compound, symmetry, functional, τe at 2 eV (G₀W₀) [fs], "electron λ_inel (2 eV, G₀W₀) [nm]", "electron λ_inel (5 eV, G₀W₀) [nm]", quasihole lifetime at 2 eV from one-shot GW [fs], "hole λ_inel (2 eV, G₀W₀) [nm]"
MgAg5Al2, I4/mmm, G0W0 from r²SCAN, 19.7, 19.9, 3.8, 12.6, 10.1
YVB4, Pbam, G0W0 from r²SCAN, 4.9, 1.2, 0.7, 7.4, 1.7